{"formula": "Zr3GeO8", "sg": "I-42m, #121", "xc": "PBE", "calculated bandgap energy [eV]": 4.06}
{"formula": "Sn2GeSi", "sg": "P-4m2", "case": "+1% biaxial strain in the (001) plane, other dimensions held", "xc": "GFN1-xTB (tight binding)", "remark": "without LO-TO splitting", "maximum zone-center phonon frequency (no LO-TO splitting) [cm⁻¹]": 330}